Calculated properties

Crystal & Symmetry & Case & Method & Remark & Result \\
\hline
La2ZnCdSi2 & C2 & - & r²SCAN & - & volume 24 A^3/atom \\
rhombohedral MgScS$_2$ & R-3m, No. 166 & (11-20) slab, 3.6 Å film & GGA-PBEsol & - & density of electronic states g(E) within roughly 0.2 eV on either side of the Fermi level 0.890 states/eV per atom \\
orthorhombic SrAl$_2$Te$_4$ & Cccm, No. 66 & neutral Al antisite on the Te site (site 2 of 2), 28-atom cell & HSE & - & theoretical HOMO-LUMO gap 0.693 eV; net spin magnetic moment per cell 1 μB; largest atomic spin magnetic moment 0.127 μB \\
tetragonal Fe$_5$Al$_4$Si & P4/mmm, No. 123 & (110) slab, 4.0 Å film & r²SCAN & doubtful & work function φ 4.4 eV \\